Simulation summary

As measured, Si3N4 (amorphous) has an electron mass of 0.5 m_e (film, approximate value). With LDA, we obtain for β-Si3N4 (uniaxially strained by -2.4% along [0001], zero transverse strain) (remark: doubtful) an average electron effective mass of 0.78 m0. With SOGGA, we obtain for VAu3 [Pm-3m] a net spin moment of 0.85 μ_B/atom. With HSE06, we obtain for tetragonal Cr-Co-Ga compound CrCo4Ga3 [P4/mmm] a DOS near E_F (about ±0.2 eV) of 0.326 states/eV per atom, a DOS spin polarization near E_F of -13.14 % and a highest spin moment of any atom of 1.975 Bohr magnetons. With MACE-MPA-0 (machine-learned potential), we obtain for orthorhombic PtCuPTe2 [Cmc21] a mean atomic volume of 22.0 Å^3/atom.